Computed values

Crystal	Case	Method	Zn-O Wiberg bond order (forming bond)
first transition state in the aqueous cleavage of the Zn-O bond of Zn(OH)(H2O)2-OZn(OH)(H2O)2 (a cluster model of an oxide of In, Ga, Zn or Sn, such as IGZO or ITO) by H2SO4	3 further explicit waters, etchant at 1 mol/L, its parts already together, a path on which the metal first binds the new group; at this point: Zn-O forms	ωB97M-V/SMD//B3LYP-D4	0.04